DFT results

formula, space group, system, functional, thermoelectric power at 600 K and a carrier density of 1e+18 cm⁻³ [μV/K], thermoelectric power at 600 K and a carrier density of 1e+19 cm⁻³ [μV/K], thermoelectric power at 600 K and a carrier density of 1e+20 cm⁻³ [μV/K], thermoelectric power at 600 K and a carrier density of 1e+21 cm⁻³ [μV/K]
sodium aluminium diphosphate, "P2_1/c, No. 14", holes, HSE06 with spin–orbit coupling, 738, 540, 341, 144